- cubic HfV$_3$C$_4$ [No. 221]: r2SCAN cell volume per atom 10 A^3/atom